DFT results

1. HN(CH3)2/TiSi(210) adsorption system (Si-terminated surface, crystal axes chosen so that b < c < a): detailed balance with unit sticking on optB88-vdW//rev-vdW-DF2 (remark: the same calculation in rev-vdW-DF2 missed its lab check on binding energies) log10 of the desorption rate constant in s⁻¹ (200 °C) 2.4, log10 of the desorption rate constant in s⁻¹ (300 °C) 4.9, log10 of the desorption rate constant in s⁻¹ (400 °C) 6.6
2. W in place of one Si atom in the top plane of the Si-terminated C49-TiSi2(021) surface, axes a < c < b: RPBE on rescaled rev-vdW-DF2 geometries (remark: the same calculation in rev-vdW-DF2 missed its lab check on pure metals; the real surface would probably be partly covered by its own adatoms; metastable, as the impurity lies lower away from the site) substitution energy (W taken from solid W, Si returned to solid Si) 2.58 eV, segregation energy (from the like site 5.4 Å deep, negative if this site is favored) 0.74 eV
3. gaseous C4H2⁻, doublet, anion of: butadiyne: ωB97X-D3(BJ) (remark: the ion is at best metastable) C-H bond length 1.087 Å, shortest C-C bond length 1.265 Å, longest C-C bond length 1.337 Å
4. P substituting for Ni at the coincidence interface of NiAl(110) with Ta-terminated WC-type TaN(0001), one solute atom per 1.51 nm², matched at 13:20 surface cells, rotated by 16.1°, TaN strained by 1.5% and -0.6%: RPBE (remark: not checked against measurements; an idealized interface, with no sites tried inside the TaN) segregation energy from a substitutional site in bulk NiAl (negative if bound) (most stable site) -1.87 eV
5. an intermediate of the gas-phase ligand exchange WBr5 + BH3 → WHBr4 + BH2Br, doublet, with both the old and the new bonds: ωB97X-D3(BJ) B-Br distance (bond that the reaction forms) 2.07 Å, B-Br Mayer bond order (bond that the reaction forms) 0.81
6. hcp Ru(10-10) / hcp Ru(10-10) interface with 6.9 Cl atoms per nm² inserted, written bottom/top, parallel close-packed rows: r2SCAN + Landauer transport (remark: this method missed its lab check on sharp joins of pure metals; an idealized interface; it has moments that may be an artifact) specific resistance 1.12 fΩ m², mean electron reflection probability 61.2 %, Landauer conductance per area 0.5485 ×10¹⁵ S/m²
7. single Cl-for-Si substitution in the surface plane of Ti5Si3(0001) with mixed Si/Ti termination: rev-vdW-DF2 (remark: metastable, as the impurity lies lower away from the site) height of Cl above the clean surface's top atoms 0.75 Å, displacement of Cl from the lattice site 0.75 Å, distance from Cl to the nearest Ti 2.55 Å, Bader charge of Cl -0.80 e, largest displacement of a host atom 0.54 Å
8. amorphous InGaZnO4 with 6.9×10¹⁴ OH/cm², inhibitor layer of (dimethylamino)trimethylsilane (bound by SiMe3(NMe2) + H* → SiC3H9* + C2H7N), 1.16 nm² surface unit cell: optB88-vdW//r2SCAN+rVV10 (remark: r2SCAN+rVV10 missed its lab check on layers' densities and losses; one patch of a glass that a learned potential made; the slab has a lower form) reaction energy per added molecule (from 0 to 0.9 per nm²) -1.11 eV, reaction energy per added molecule (from 0.9 to 1.7 per nm²) -1.04 eV, reaction energy per added molecule (from 1.7 to 2.6 per nm²) -1.06 eV, reaction energy per added molecule (from 2.6 to 3.4 per nm²) -0.59 eV, reaction energy per added molecule (from 3.4 to 4.3 per nm²) 0.54 eV
9. oxygen-deficient m-HfO2, S.G. P21/c, 3.12% of the oxygen sublattice vacant without charge compensation, sharing the in-plane lattice of the polar phase's (001) film at 0% biaxial strain, in the orientation where its own energy is lowest, Hf32O62 computational cell: r2SCAN+rVV10 monoclinic angle 98.7 degrees, volume per cation site 33.91 Å³, mean in-plane stress (positive if tensile) -0.5 GPa
10. gaseous As(NiPr2)3: PBE0-D3(BJ) dipole moment 0.56 D, HOMO energy -5.22 eV, calculated HOMO-LUMO gap 5.00 eV, zero-point energy 1539.9 kJ/mol, standard entropy at 298 K 756 J/(mol K), harmonic wavenumber of the strongest infrared band 3123 cm-1
11. Co(0001) with a terrace Br coverage of 1.2 nm⁻², etch step *Co + *Br → CoBr(g) (the Co is an adatom, and takes Br from the terrace), surface unit cell of 0.84 nm²: rev-vdW-DF2//r2SCAN+rVV10 (remark: not checked against measurements) activation barrier 0.29 eV
12. aqueous cleavage of the Si-O bond of Si(OSi(OH)3)2F-OSi(OH)3 (a cluster model of SiO2) by F⁻, extra explicit waters: 3, etchant: 1 M, mechanism: associative: ωB97M-V/SMD//B3LYP-D4 (remark: this method missed its lab check; the change with temperature is unreliable) Gibbs energy barrier at 80 °C (largest rise from the reactants or any minimum reached first) 68.2 kJ/mol, log10 of the Eyring rate per bond in s⁻¹ (80 °C, 1 mol/L of etchant) 2.8
13. 4H-SiC:N (P63mc, 1.56% of Si sites, [N] = 7.6×10²⁰ cm⁻³), periodically repeated neutral dopants, k site coordinated by 4 C, r2SCAN lattice constants of the pristine host, site symmetry m, no SOC: LAK on r2SCAN geometries (remark: not checked against measurements; another form is close in energy, and other methods may prefer it) shift of the conduction band edge on doping (aligned at the host's cores) 0.007 eV, spectral weight kept by the conduction band edge 84 %, share of the conduction band edge on N 1.7 %, spin splitting of the conduction band edge (minority minus majority) 0.019 eV
14. amorphous oxide of Ga and Zn in the atomic ratio 1:5, O vacancy (charge +1; the missing O was bonded to 1 Ga and 3 Zn; nearest metals Ga at 1.8 Å, Zn at 2.3 Å, Zn at 2.3 Å, Zn at 2.4 Å and Zn at 3.5 Å): HSE06 on r2SCAN geometries (remark: not checked against measurements; a learned potential made the glass; this form is never the stable one in HSE06) standard deviation of the whole ESR pattern from In, Ga and H hyperfine splittings 69.1 mT, standard deviation of the whole ESR pattern from In, Ga and H hyperfine splittings (without the nucleus that adds most) 0.8 mT, participation ratio of the spin (as a share of a cell of about 150 atoms) 0.037
15. beta-Si3N4 (0001) surface, 6.0 NH2/nm² + 6.0 NH/nm², reaction N-Hf(NH2)(NMe2)2* + NH3 → N-Hf(NH2)2(NMe2)* + HNMe2 (co-reactant's ligand exchange; following N-H* + Hf(NMe2)4 → N-Hf(NMe2)3* + HNMe2 and then N-Hf(NMe2)3* + NH3 → N-Hf(NH2)(NMe2)2* + HNMe2; the grafted Hf is bonded to one NH and one NH2 of the surface), surface cell area 1.50 nm²: r2SCAN+rVV10 (remark: this method missed its lab check on barriers) activation barrier (from the adsorbed state) 0.80 eV, transition-state energy (relative to the separated reactants) 0.21 eV, reverse barrier (from the adsorbed products) 0.39 eV, overall barrier (largest rise from any state to a later one, desorption included) 0.93 eV
16. Na and Ga co-doped wurtzite ZnO (16.7% and 16.7% of cation sites, respectively), fully relaxed, single Zn32Na8Ga8O48 SQS, single domain: r2SCAN+rVV10 clamped-ion piezoelectric constant e33 -0.51 C/m², internal-strain part of the piezoelectric constant e33 1.72 C/m², clamped-ion elastic constant C33 290 GPa
17. N on O's site in amorphous In-Ga-Zn oxide (In:Ga:Zn = 2:1:3), at an O site originally bonded to In at 2.05 Å, Zn at 2.16 Å, In at 2.28 Å, In at 2.29 Å: DD-PBE0 (remark: a learned potential made the glass; not checked against measurements, and a related check on crystals missed; a single hole may be bound too weakly; one site in one model) transition level below conduction band (+1/0) 0.69 eV, transition level below conduction band (0/-1) 0.98 eV, transition level above valence band (+1/0) 2.21 eV, transition level above valence band (0/-1) 1.91 eV
18. gas-phase dissociation Mg(OH)(OMe) → Mg(OMe) + OH: B2GP-PLYP-D3(BJ)//ωB97X-D3(BJ) (remark: not checked against measurements) bond dissociation energy at 0 K 4.60 eV
19. Gd-doped tetragonal (P42/nmc) Hf0.5Zr0.5O2 with Gd on 6.25% of cation sites and compensating vacancies on 1.56% of O sites, film constrained in plane to the (001) net of the polar phase, biaxially strained by +3%, own lowest-energy orientation, alloy modeled by one Hf15Zr15Gd2O63 SQS: DFT-LDA (remark: not checked against measurements; the tetragonal cell is distorted, and is tetragonal only on average; 4f levels left out) calculated band gap (counting any defect levels) 3.9 eV
20. H-terminated Si(001)-(2×1) apart from the reaction site, with one Ga atom in the nearest equivalent top-layer site not bonded to the reaction site, reaction Cl* + H* → HCl(g) (recombinative desorption) at the two atoms of one dimer (Si-Cl and Si-H), no H on Ga, 2.36 nm² surface cell: HSE06-D3(BJ)//r2SCAN+rVV10 (remark: r2SCAN+rVV10 missed its lab check on barriers; the saddle may be that of another motion) activation barrier 2.71 eV, reverse barrier (from the adsorbed products) 0.02 eV, overall barrier (largest rise from any state to a later one, desorption included) 2.99 eV
21. La-doped tetragonal (P42/nmc) Hf0.5Zr0.5O2 with La on 6.25% of cation sites and compensating vacancies on 1.56% of O sites, film constrained in plane to the (111) net of the polar phase, biaxially strained by -3%, own lowest-energy orientation, alloy modeled by one Hf15Zr15La2O63 SQS: DFT (PBEsol) (remark: the same calculation in r2SCAN+rVV10 missed its lab check; the tetragonal cell is distorted, and is tetragonal only on average; functionals disagree widely) mean static permittivity (at fixed strain) 25.4, static permittivity normal to the film (at fixed strain, with its fourfold axis at about 55° to the film's normal) 24.7, lowest principal static permittivity (at fixed strain) 18.8, middle principal static permittivity (at fixed strain) 27.9, highest principal static permittivity (at fixed strain) 29.3
22. pair of neutral Rb and In atoms in vacuum, pair energy minus the sum of the isolated-atom energies, lowest state found: scalar-relativistic CCSD(T) (remark: not checked against measurements) interaction energy (1.5 Å apart) 33.10 eV, interaction energy (1.6 Å apart) 23.53 eV, interaction energy (1.8 Å apart) 12.16 eV, interaction energy (2 Å apart) 6.410 eV, interaction energy (2.2 Å apart) 3.364 eV, interaction energy (2.4 Å apart) 1.692 eV
23. gas-phase reaction CH3CH(CH3)CHC(CH3)CH3 → Hdmpd + H2, Hdmpd: 2,4-dimethyl-1,3-pentadiene: transition-state theory on PBE0-D3(BJ) with Lindemann falloff (remark: the same calculation in ωB97M-V missed its lab check on main-group rates) log10 of the rate constant in s⁻¹ (300 °C, in 100 Pa of N2) -10.5
24. a 5-atom Ir cluster on monolayer h-BN, unreacted with the surface: rev-vdW-DF2 (remark: the same calculation in r2SCAN+rVV10 missed its lab check; the flat form isn't level) energy of the heaped or upright form less the flat-lying form -0.77 eV
25. In-Ga-Zn oxide (amorphous, 1:1:2 metal atomic ratio), Ga atom (bonded to 4 O; 2.72 Å from the defect) at interstitial H (charge +1; as a hydroxyl; nearest metals Ga at 2.3 Å, Zn at 2.4 Å, Ga at 2.7 Å, Zn at 2.9 Å and Ga at 3.6 Å): HSE06 on r2SCAN geometries (remark: such values missed their lab check; a learned potential made the glass) quadrupole coupling C_Q of ⁷¹Ga -17.2 MHz
26. hydrolytic Si–N scission mediated by aqueous H3PO4 in a Si(NHSiH3)2(NH2)-NH2 cluster representing silicon nitride, extra explicit waters: 3, etchant: 1 M, mechanism: associative: LC-ωPBE-D3(BJ)/SMD//B3LYP-D4 (remark: this method missed its lab check) Gibbs energy of the third intermediate relative to the separated reactants (adduct, 25 °C) -29.9 kJ/mol, Gibbs energy of the fourth transition state relative to the separated reactants (H transfer, 25 °C) -35.3 kJ/mol, Gibbs energy of the fourth intermediate relative to the separated reactants (adduct, 25 °C) -42.9 kJ/mol, Gibbs energy of the fifth transition state relative to the separated reactants (Si-O breaks, 25 °C) -11.1 kJ/mol, Gibbs energy of the fifth intermediate relative to the separated reactants (adduct, 25 °C) -55.9 kJ/mol, Gibbs energy of the sixth transition state relative to the separated reactants (Si-N breaks, 25 °C) -19.8 kJ/mol
27. beta-Ga2O3, sulfur on the oxygen site, O_3c site (2 oct. Ga nearest neighbors), charge-neutral, defect conc. 1E20/cm³: r2SCAN + T-matrix and Boltzmann transport (remark: this method missed its lab check; the longest shear waves are probably too slow) mean phonon-defect scattering rate from the force-constant change alone (1 THz) 0.062 ns⁻¹
28. clean NiSi(010) (Pnma setting, b the shortest axis), Br atom (bonded to Si of the surface) of reacted HBr (split into Br (on Si) and H (on Si)), coverage = 0.89/nm2: r2SCAN ΔSCF on r2SCAN+rVV10 geometries (remark: not checked against measurements; the thin slab distorts; the surface is metastable, as it has a lower form; other products may be lower) core-level Br 3d5/2 binding-energy shift (relative to Br bonded to H in gaseous HBr, after adding the adsorbate-free surface's work function) -3.82 eV, initial-state part of the Br 3d5/2 shift (relative to Br bonded to H in gaseous HBr, after adding the adsorbate-free surface's work function) -0.32 eV, final-state (screening) part of the Br 3d5/2 shift (relative to Br bonded to H in gaseous HBr, after adding the adsorbate-free surface's work function) -3.50 eV
29. freestanding (100)-oriented brookite (Pbca) TiO2 film 2 cation layers thick, Miller indices referred to a 9.2 × 5.4 × 5.1 Å cell, clean surface: one-shot HSE06 on r2SCAN+rVV10 orbitals and geometries (remark: not checked against measurements; the film left that phase as it relaxed, and what it became depends on the search; these methods wrongly put other TiO2 phases below rutile) energy relative to the bulk rutile (P42/mnm) phase 517.0 meV per cation
30. electron-attachment-induced cleavage of vapor-phase FeF(CO)4 into neutral Fe(CO)4 and the atomic fluorine anion: B2GP-PLYP-D3(BJ)//ωB97X-D3(BJ) (remark: not checked against measurements; a ground state's spin is unsure; spin-contaminated) thermochemical threshold energy at 0 K 0.41 eV
31. bilayer of GaSe-type Ga2SSe (Se-Ga-Ga-S from the bottom) on H-MoTe2 in AbA BccB stacking, stacking listed bottom to top, anions in uppercase, layers strained to a common in-plane lattice constant: DFT-LDA (remark: not checked against measurements) calculated band gap 1.1 eV
32. monoclinic HfO2, oxygen vacancy adjacent to fluorine on the oxygen site, on O bonded to 3 Hf at 2.08 Å on average and O bonded to 3 Hf at 2.08 Å on average, magnetization 0 μB per cell at charge +3 and 1 μB per cell at charge +2: DD-r2SCAN (remark: the pair isn't bound at some charges; such values missed their lab check) emission width at 0 K (electron capture at charge +3) 0.52 eV